Computed values

formula; case; method; result
neutral H atom interacting with a neutral Ni atom in vacuum; minimum-energy electronic state among those found; scalar-relativistic r2SCAN; "highest occupied molecular orbital energy at a separation of 0.05 Å -4.73 eV; highest occupied molecular orbital energy at a separation of 0.07 Å -4.49 eV; highest occupied molecular orbital energy at a separation of 0.1 Å -4.10 eV; highest occupied molecular orbital energy at a separation of 0.125 Å -3.81 eV; highest occupied molecular orbital energy at a separation of 0.15 Å -3.57 eV; highest occupied molecular orbital energy at a separation of 0.2 Å -3.29 eV"
neutral Na atom interacting with a neutral Lu atom in vacuum; minimum-energy electronic state among those found; scalar-relativistic r2SCAN; "highest occupied molecular orbital energy at a separation of 1.2 Å -2.41 eV; highest occupied molecular orbital energy at a separation of 1.3 Å -2.27 eV; highest occupied molecular orbital energy at a separation of 1.4 Å -2.49 eV; highest occupied molecular orbital energy at a separation of 1.5 Å -2.66 eV; highest occupied molecular orbital energy at a separation of 1.6 Å -2.75 eV; highest occupied molecular orbital energy at a separation of 1.8 Å -2.87 eV"
neutral N atom interacting with a neutral Se atom in vacuum; minimum-energy electronic state among those found; scalar-relativistic r2SCAN; "highest occupied molecular orbital energy at a separation of 0.4 Å -3.28 eV; highest occupied molecular orbital energy at a separation of 0.45 Å -3.44 eV; highest occupied molecular orbital energy at a separation of 0.5 Å -3.16 eV; highest occupied molecular orbital energy at a separation of 0.6 Å -2.86 eV; highest occupied molecular orbital energy at a separation of 0.7 Å -3.68 eV; highest occupied molecular orbital energy at a separation of 0.8 Å -3.28 eV"
neutral He atom interacting with a neutral Hg atom in vacuum; minimum-energy electronic state among those found; scalar-relativistic r2SCAN; "highest occupied molecular orbital energy at a separation of 0.35 Å -3.80 eV; highest occupied molecular orbital energy at a separation of 0.4 Å -3.75 eV; highest occupied molecular orbital energy at a separation of 0.45 Å -3.71 eV; highest occupied molecular orbital energy at a separation of 0.5 Å -3.73 eV; highest occupied molecular orbital energy at a separation of 0.6 Å -3.75 eV; highest occupied molecular orbital energy at a separation of 0.7 Å -3.76 eV"
an isolated pair of neutral Cr and Sb atoms; lowest electronic state found; scalar-relativistic r2SCAN; "highest occupied molecular orbital energy at a separation of 2.2 Å -5.27 eV; highest occupied molecular orbital energy at a separation of 2.4 Å -5.14 eV"
neutral Cl atom interacting with a neutral Zr atom in vacuum; minimum-energy electronic state among those found; scalar-relativistic r2SCAN; "highest occupied molecular orbital energy at a separation of 0.6 Å -3.05 eV; highest occupied molecular orbital energy at a separation of 0.7 Å -2.60 eV; highest occupied molecular orbital energy at a separation of 0.8 Å -2.86 eV; highest occupied molecular orbital energy at a separation of 0.9 Å -3.22 eV; highest occupied molecular orbital energy at a separation of 1 Å -3.39 eV; highest occupied molecular orbital energy at a separation of 1.1 Å -2.68 eV"
an isolated pair of neutral Se and Br atoms; lowest electronic state found; scalar-relativistic r2SCAN; "highest occupied molecular orbital energy at a separation of 1.3 Å -3.52 eV; highest occupied molecular orbital energy at a separation of 1.4 Å -3.75 eV; highest occupied molecular orbital energy at a separation of 1.5 Å -4.00 eV; highest occupied molecular orbital energy at a separation of 1.6 Å -4.25 eV; highest occupied molecular orbital energy at a separation of 1.8 Å -4.77 eV; highest occupied molecular orbital energy at a separation of 2 Å -5.24 eV"
neutral Al atom interacting with a neutral As atom in vacuum; minimum-energy electronic state among those found; scalar-relativistic r2SCAN; "highest occupied molecular orbital energy at a separation of 1.1 Å -7.00 eV; highest occupied molecular orbital energy at a separation of 1.2 Å -7.06 eV; highest occupied molecular orbital energy at a separation of 1.3 Å -7.03 eV; highest occupied molecular orbital energy at a separation of 1.4 Å -6.68 eV; highest occupied molecular orbital energy at a separation of 1.5 Å -6.37 eV; highest occupied molecular orbital energy at a separation of 1.6 Å -6.10 eV"
neutral Ar atom interacting with a neutral Rb atom in vacuum; minimum-energy electronic state among those found; scalar-relativistic r2SCAN; "highest occupied molecular orbital energy at a separation of 0.5 Å -4.43 eV; highest occupied molecular orbital energy at a separation of 0.6 Å -4.47 eV; highest occupied molecular orbital energy at a separation of 0.7 Å -4.59 eV; highest occupied molecular orbital energy at a separation of 0.8 Å -3.08 eV; highest occupied molecular orbital energy at a separation of 0.9 Å -2.03 eV; highest occupied molecular orbital energy at a separation of 1 Å -3.05 eV"
neutral La atom interacting with a neutral Ir atom in vacuum; minimum-energy electronic state among those found; scalar-relativistic r2SCAN; "highest occupied molecular orbital energy at a separation of 1.5 Å -3.13 eV; highest occupied molecular orbital energy at a separation of 1.6 Å -3.19 eV; highest occupied molecular orbital energy at a separation of 1.8 Å -3.43 eV; highest occupied molecular orbital energy at a separation of 2 Å -3.77 eV"
neutral Ga atom interacting with a neutral Cd atom in vacuum; minimum-energy electronic state among those found; scalar-relativistic r2SCAN; "highest occupied molecular orbital energy at a separation of 0.7 Å -5.28 eV; highest occupied molecular orbital energy at a separation of 0.8 Å -5.90 eV; highest occupied molecular orbital energy at a separation of 0.9 Å -5.67 eV; highest occupied molecular orbital energy at a separation of 1 Å -5.22 eV; highest occupied molecular orbital energy at a separation of 1.1 Å -5.52 eV; highest occupied molecular orbital energy at a separation of 1.2 Å -5.26 eV"
neutral Al atom interacting with a neutral W atom in vacuum; minimum-energy electronic state among those found; scalar-relativistic r2SCAN; "highest occupied molecular orbital energy at a separation of 0.25 Å -4.73 eV; highest occupied molecular orbital energy at a separation of 0.3 Å -4.98 eV; highest occupied molecular orbital energy at a separation of 0.35 Å -5.27 eV; highest occupied molecular orbital energy at a separation of 0.4 Å -5.62 eV; highest occupied molecular orbital energy at a separation of 0.45 Å -4.79 eV; highest occupied molecular orbital energy at a separation of 0.5 Å -4.90 eV"
an isolated pair of neutral Cl and Ca atoms; lowest electronic state found; scalar-relativistic r2SCAN; "highest occupied molecular orbital energy at a separation of 0.15 Å -6.17 eV; highest occupied molecular orbital energy at a separation of 0.2 Å -4.96 eV; highest occupied molecular orbital energy at a separation of 0.25 Å -4.02 eV; highest occupied molecular orbital energy at a separation of 0.3 Å -3.27 eV; highest occupied molecular orbital energy at a separation of 0.35 Å -2.90 eV; highest occupied molecular orbital energy at a separation of 0.4 Å -1.43 eV"
an isolated pair of neutral Li and As atoms; lowest electronic state found; scalar-relativistic r2SCAN; "highest occupied molecular orbital energy at a separation of 0.1 Å -9.06 eV; highest occupied molecular orbital energy at a separation of 0.125 Å -8.91 eV; highest occupied molecular orbital energy at a separation of 0.15 Å -8.74 eV; highest occupied molecular orbital energy at a separation of 0.2 Å -8.51 eV; highest occupied molecular orbital energy at a separation of 0.25 Å -8.44 eV; highest occupied molecular orbital energy at a separation of 0.3 Å -8.40 eV"
neutral Li atom interacting with a neutral Tc atom in vacuum; minimum-energy electronic state among those found; scalar-relativistic r2SCAN; "highest occupied molecular orbital energy at a separation of 1.4 Å -3.69 eV; highest occupied molecular orbital energy at a separation of 1.5 Å -3.95 eV; highest occupied molecular orbital energy at a separation of 1.6 Å -3.71 eV; highest occupied molecular orbital energy at a separation of 1.8 Å -3.86 eV; highest occupied molecular orbital energy at a separation of 2 Å -3.72 eV; highest occupied molecular orbital energy at a separation of 2.2 Å -3.30 eV"
neutral Na atom interacting with a neutral Tl atom in vacuum; minimum-energy electronic state among those found; scalar-relativistic r2SCAN; "highest occupied molecular orbital energy at a separation of 1.2 Å -4.09 eV; highest occupied molecular orbital energy at a separation of 1.3 Å -3.81 eV; highest occupied molecular orbital energy at a separation of 1.4 Å -3.62 eV; highest occupied molecular orbital energy at a separation of 1.5 Å -3.49 eV; highest occupied molecular orbital energy at a separation of 1.6 Å -3.38 eV; highest occupied molecular orbital energy at a separation of 1.8 Å -3.21 eV"